According to r²SCAN, iron (Fe) in I4̄3m has a density of 7.66 g/cm^3, a ΔE vs. competing phases of 97 meV/atom, a cohesive energy per atom of 4.57 eV atom⁻¹ and a total DOS at the Fermi energy of 0.33 per eV per atom. Measurements on Fe (Im-3m) find a density of 7870 kg/m³ (at STP). Measurements on Fe (bcc, Im-3m) find a cohesive energy of 99.5 kcal/mol (heat of sublimation).